First-principles data

DFT (r2SCAN) predicts that monoclinic InGa$_3$NAs$_3$ (Pm, no. 6) (+3% (010) biaxial strain) has a density of states within about 0.2 eV of the Fermi level of 0.056 states/eV per atom, an energy relative to the unstrained cell of 19.94 meV/atom and a mean in-plane stress, positive in tension of 4.912 GPa.

HSE06+D3 predicts that trigonal Zn$_2$Ga$_2$S$_5$ (P-3m1, no. 164) has a computed smallest direct gap of 2.146 eV.

DFT (PBEsol) gives PbCl2F (I4/mmm) a volume of 32 Å³ per atom.

DFT (PBEsol) predicts that tetragonal ordered Pt$_2$Ge$_{0.5}$Si$_{0.5}$ (P4mm, no. 99) has a density of states within about 0.2 eV of the Fermi level of 0.201 states/eV per atom, a Drude plasma energy (mean over directions) of 3.105 eV, a Drude plasma energy (in the basal plane) of 3.336 eV, a Drude plasma energy (along c) of 2.581 eV, a resistivity times mean free path, ρλ (mean over directions) of 31.97 10⁻¹⁶ Ω m² and a resistivity times mean free path, ρλ (in the basal plane) of 26.67 10⁻¹⁶ Ω m².